| crystal | symmetry | case | method | calculated band-gap energy [eV] |
|---|---|---|---|---|
| V2Pt3 | Immm | at 3 GPa | DFT-r2SCAN | 0.00 |
| Zr4S2Se5Te | P3m1 | -1.5% biaxial strain in the (0001) plane | rev-vdW-DF2 | 0.00 |
| rhombohedral PbCdSTe | R3m, rhombohedral | pressure: 1.5 GPa | M06-2X | 3.11 |
| hexagonal CaGaSn | P63/mmc, hexagonal | - | OFR2 | 0.00 |
| AgZnBi | C2/m | +1.2% biaxial strain in the (010) plane | DFT-HSE06 | 0.00 |
| tetragonal Ti2Zr2O | P4/mmm, tetragonal | - | DFT (LDA) | 0.00 |
| rhombohedral Sc3AlSe3S3 | R3, rhombohedral | - | DFT-HSE06 | 2.12 |
| monoclinic CoAlCl6 | C2/c, monoclinic | - | r2SCAN+rVV10 | 1.83 |